Task: estimate the LDA result for NbTaP$_2$ (Imm2) (+1% biaxial strain in (010), no Poisson relaxation).
Answer: lowest optical phonon at the zone centre (negative if imaginary) 159.8 cm⁻¹